First-principles data

When the reaction MoO2Cl2 → MoOCl* + O* + Cl* (in which further bonds part too) on Ru(0001) (clean surface) (1.01 nm² cell) is calculated with RPBE//r2SCAN+rVV10 (remark: r2SCAN+rVV10 missed its lab check on barriers; a higher saddle may lie on the way; the adsorbed molecule has a nearly broken bond; the saddle may be that of another motion), the surface reaction barrier starting from the adsorbed state is 0.34 eV.

When O_i in low-density a-InGaZnO<sub>4</sub> (ρ = 5.53 g/cm³) (at a site where it rests at charge 0 as a peroxide ion, with O bonded to Ga at 1.87 Å, Zn at 1.95 Å, and O bonded to Zn at 1.96 Å, Zn at 2.19 Å) is calculated with HSE06 (relaxed in HSE06) (remark: a learned potential made the glass; not checked against measurements, and a related check on crystals missed; one site in one model; includes a lasting rearrangement of the glass; the glass itself moved as HSE06 relaxed it), the E<sub>CBM</sub> - E(0/-1) is 1.24 eV, the E(0/-2) - E<sub>VBM</sub> is 1.69 eV and the E(0/-1) - E<sub>VBM</sub> is 1.53 eV.